the prereaction complex for the ligand exchange WH3Cl2(g) + AlH3(g) → WH4Cl(g) + AlH2Cl(g) (doublet) was studied in ωB97M-V//ωB97X-D3(BJ) (remark: not checked against measurements; strong spin-orbit coupling is left out), where its relative enthalpy ΔH at 298 K (isolated reactants taken as zero) equals -136.0 kJ mol⁻¹.
the pre-reactive complex of H with Nb(N(CH3)2)5 ahead of the gas-phase abstraction to Nb(CH3NCH2)(N(CH3)2)4 + H2 (doublet) was studied in PW6B95-D3(BJ)//ωB97X-D3(BJ) (remark: not checked against measurements), where its relative enthalpy ΔH at 298 K (isolated reactants taken as zero) equals -55.3 kJ mol⁻¹.